First-principles data

PET-OMat-S (machine-learned potential) predicts that Al₃Ga₃N₄P₂ (space group Cm, no. 8) has a cell volume per atom of 14 Å^3/atom.